Computed values

cubic ZrSe2 [Fm-3m] by LDA (remark: doubtful) -> near-Fermi-level density of states (DOS, window half-width ≈ 0.2 eV) 0.512 states/eV per atom
LaYTi2O6 [P4/mmm] by r2SCAN+rVV10 -> near-Fermi-level density of states (DOS, window half-width ≈ 0.2 eV) 0.418 states/eV per atom
tetragonal Li2SrGa2 [I4/mmm], +1% biaxial strain in the (001) plane by SCAN -> near-Fermi-level density of states (DOS, window half-width ≈ 0.2 eV) 0.295 states/eV per atom, strain energy per atom 0.630 meV atom⁻¹, direction-averaged in-plane stress σ_ip (positive for tension) 0.595 GPa
Sr2MnCoO6 [P4/mmm], -0.5% biaxial strain in the (110) plane by PBE -> near-Fermi-level density of states (DOS, window half-width ≈ 0.2 eV) 0.587 states/eV per atom, spin polarisation near the Fermi level 6.98 %, largest local spin magnetic moment μ_spin 2.319 μ_B, strain energy per atom 0.508 meV atom⁻¹, direction-averaged in-plane stress σ_ip (positive for tension) -1.516 GPa
tetragonal LaNi2P2 [I4/mmm], +2% uniaxial strain along [110], other dimensions held by PBE -> near-Fermi-level density of states (DOS, window half-width ≈ 0.2 eV) 0.401 states/eV per atom, strain energy per atom 3.818 meV atom⁻¹, σ (uniaxial, tension positive) 3.952 GPa
trigonal AgSn2Sb2 [P-3m1], at 2 GPa by LDA -> near-Fermi-level density of states (DOS, window half-width ≈ 0.2 eV) 0.499 states/eV per atom
Sc2RuFeO6 [Pmm2] by AM05 (remark: doubtful) -> near-Fermi-level density of states (DOS, window half-width ≈ 0.2 eV) 0.435 states/eV per atom, spin polarisation near the Fermi level -55.28 %, largest local spin magnetic moment μ_spin 3.495 μ_B
fluorite-type SnO2 by PBE -> near-Fermi-level density of states (DOS, window half-width ≈ 0.2 eV) 0.028 states/eV per atom